Q: What does r²SCAN give for a Ga atom (bonded to 5 O at 1.86 to 2.00 Å) in amorphous InGaZnO4 quenched at 3 K/ps (defect-free, quenched sample 6) (remark: such values missed their lab check; a learned potential made the glass)?
A: The quadrupole coupling C_Q of ⁷¹Ga is -6.7 MHz and the field-gradient asymmetry η is 0.44.

Task: estimate the r²SCAN result for a Ga atom (neighbours O at 1.81, 1.82, 1.83 and 1.88 Å; nearest metal Zn at 3.12 Å; 2.46 Å from the defect) at interstitial H (charge +1; as a hydroxyl; nearest metals Zn at 2.5 Å, Ga at 2.5 Å, Ga at 2.5 Å, Ga at 2.6 Å and Zn at 2.8 Å) in amorphous gallium zinc oxide with an atomic Ga:Zn ratio of 1:1 (remark: such values missed their lab check; a learned potential made the glass; includes a lasting rearrangement of the glass).
Answer: quadrupole coupling C_Q of ⁷¹Ga -8.2 MHz and field-gradient asymmetry η 0.58